First-principles data

* Br6CaMnRb2 (R-3): r²SCAN+SOC magnetic anisotropy constant -0.0072 MJ/m³, magnetic anisotropy energy -0.015 meV per magnetic atom
* IrLa2PdZn (P4/nmm): r²SCAN colour CIELAB (L*) 78, colour CIELAB (a*) 5, colour CIELAB (b*) 2, colour CIELAB (C*) 5
* PPtS2Y4 (P2/m): r²SCAN states at Fermi level with spin-orbit coupling 0.52 per eV per atom, cohesive energy with spin-orbit coupling 5.73 eV/atom
* CuNiO12V4 (C2): r²SCAN+U bulk modulus 73 GPa